DFT results

compound; space group; system; method; result
Lu5CSe4; I4; on the lattice of La5CSe4; DFT (r2SCAN); "average nearest-neighbor distance ⟨dNN⟩ 2.631 angstrom; mean bond length between the Lu site and its 6 nearest neighbours 2.998 angstrom"
Rb2MnBr4; Fmmm; [001] axis strained by +2%, remaining dimensions unchanged; DFT (r2SCAN); "average nearest-neighbor distance ⟨dNN⟩ 2.922 angstrom; shortest Br–neighbor distance in the first coordination shell 2.666 angstrom; distance from Br to its farthest first-shell neighbor 2.701 angstrom"